Calculated properties

Rh₂B (rhodium boride) (space group Pnnm)
functional: DFT-PBEsol
remark: without LO-TO splitting
highest-frequency Γ mode without LO–TO splitting: 621 cm^-1

CoCu3In6 (space group P3m1)
functional: MACE-MPA-0 (machine-learned potential)
remark: without LO-TO splitting
highest-frequency Γ mode without LO–TO splitting: 186 cm^-1

ScZr2Au6 (space group C2/m)
functional: PET-MAD-S 1.6 (machine-learned potential)
remark: without LO-TO splitting
highest-frequency Γ mode without LO–TO splitting: 216 cm^-1

SbSc₅Te₄ (space group I4/m)
functional: PET-OMat-S (machine-learned potential)
remark: without LO-TO splitting
highest-frequency Γ mode without LO–TO splitting: 210 cm^-1

intermetallic BaSrPtZn (space group R3m)
functional: DFT-PBEsol
remark: without LO-TO splitting
highest-frequency Γ mode without LO–TO splitting: 182 cm^-1

AuSn₄Sb₂ (gold tin antimonide) (space group C2/m)
functional: PET-OMAD-S (machine-learned potential)
remark: without LO-TO splitting
highest-frequency Γ mode without LO–TO splitting: 176 cm^-1

ZnAlPS (space group R3m)
functional: PET-MAD-S 1.6+D3(BJ) (machine-learned potential)
remark: without LO-TO splitting
highest-frequency Γ mode without LO–TO splitting: 462 cm^-1

intermetallic Mn₂Fe₅Co (space group I4mm)
functional: MEAM (force field)
remark: without LO-TO splitting
highest-frequency Γ mode without LO–TO splitting: 273 cm^-1

intermetallic LaPd₅Al₂ (space group I4/mmm)
functional: DFT-PBEsol
remark: without LO-TO splitting
highest-frequency Γ mode without LO–TO splitting: 331 cm^-1

intermetallic Cr₂Co (space group I4/mmm)
functional: MACE-MPA-0 (machine-learned potential)
remark: without LO-TO splitting
highest-frequency Γ mode without LO–TO splitting: 229 cm^-1

Cd₃Hg₂S₄Te (space group Imm2)
functional: Stillinger-Weber (force field)
remark: without LO-TO splitting
highest-frequency Γ mode without LO–TO splitting: 374 cm^-1

LaY₅Sb₆ (lanthanum yttrium antimonide) (space group C2/m)
functional: PET-MAD-S 1.6 (machine-learned potential)
remark: without LO-TO splitting
highest-frequency Γ mode without LO–TO splitting: 161 cm^-1

TiVInC (titanium vanadium indium carbide) (space group P6₃mc)
functional: DFT-PBEsol
remark: without LO-TO splitting
highest-frequency Γ mode without LO–TO splitting: 678 cm^-1

AgBaSbSe₃ (space group P2₁/m)
functional: DFT-PBEsol
remark: without LO-TO splitting
highest-frequency Γ mode without LO–TO splitting: 168 cm^-1

CdHg₃ZnTe₅ (cadmium mercury zinc telluride) (space group R3m)
functional: PET-OMat-S (machine-learned potential)
remark: without LO-TO splitting
highest-frequency Γ mode without LO–TO splitting: 167 cm^-1

intermetallic Mg₃ZrPt₂ (space group Pmc2₁)
functional: DFT-PBEsol
remark: without LO-TO splitting
highest-frequency Γ mode without LO–TO splitting: 311 cm^-1

CsScGeBr6 (space group P312)
functional: DFT-PBEsol
remark: without LO-TO splitting
highest-frequency Γ mode without LO–TO splitting: 254 cm^-1

Ba₂PSbSn (space group P2₁/m)
functional: DFT-PBEsol
remark: doubtful: it relaxed to a cell whose proportions differ from the given one's by over 8%; without LO-TO splitting
highest-frequency Γ mode without LO–TO splitting: 311 cm^-1

intermetallic Ta₆Ru₅Rh (space group C2/m)
functional: PET-OMAD-S (machine-learned potential)
remark: without LO-TO splitting
highest-frequency Γ mode without LO–TO splitting: 235 cm^-1

CHf₂N₂V (space group P3m1)
functional: DFT-PBEsol
remark: without LO-TO splitting
highest-frequency Γ mode without LO–TO splitting: 647 cm^-1

intermetallic Nb₅Mn (space group P4/mmm)
functional: DFT-PBEsol
remark: without LO-TO splitting
highest-frequency Γ mode without LO–TO splitting: 258 cm^-1

CoPdNi2 (space group P4/mmm)
functional: DFT-PBEsol
remark: without LO-TO splitting
highest-frequency Γ mode without LO–TO splitting: 282 cm^-1

intermetallic MgZrIrAl (space group F4̄3m)
functional: DFT-PBEsol
remark: without LO-TO splitting
highest-frequency Γ mode without LO–TO splitting: 337 cm^-1

intermetallic LaPtGa₂ (space group Cmcm)
functional: MACE-MPA-0 (machine-learned potential)
remark: without LO-TO splitting
highest-frequency Γ mode without LO–TO splitting: 194 cm^-1

CaNiAsN (space group P4/nmm)
functional: MACE-MPA-0 (machine-learned potential)
remark: without LO-TO splitting
highest-frequency Γ mode without LO–TO splitting: 787 cm^-1

ScInS₂ (scandium indium sulfide) (space group R3̄m)
functional: DFT-PBEsol
remark: without LO-TO splitting
highest-frequency Γ mode without LO–TO splitting: 315 cm^-1

WAgCu (space group I4mm)
functional: DFT-PBEsol
remark: without LO-TO splitting
highest-frequency Γ mode without LO–TO splitting: 220 cm^-1

intermetallic Sc₂Co₃Ga (space group P6₃/mmc)
functional: DFT-PBEsol
remark: doubtful: it relaxed to a cell whose proportions differ from the given one's by over 8%; without LO-TO splitting
highest-frequency Γ mode without LO–TO splitting: 317 cm^-1

intermetallic HfAgZn (space group P6̄2m)
functional: MACE-MPA-0 (machine-learned potential)
remark: without LO-TO splitting
highest-frequency Γ mode without LO–TO splitting: 177 cm^-1

BaCaCdAsBi (space group Cmc21)
functional: PET-OMAD-S (machine-learned potential)
remark: without LO-TO splitting
highest-frequency Γ mode without LO–TO splitting: 213 cm^-1

intermetallic Hf₅Zn (space group P4/mmm)
functional: MACE-MPA-0 (machine-learned potential)
remark: without LO-TO splitting
highest-frequency Γ mode without LO–TO splitting: 148 cm^-1

intermetallic TaNi₆Cu₅ (space group P2/m)
functional: SevenNet-l3i5 (machine-learned potential)
remark: without LO-TO splitting
highest-frequency Γ mode without LO–TO splitting: 269 cm^-1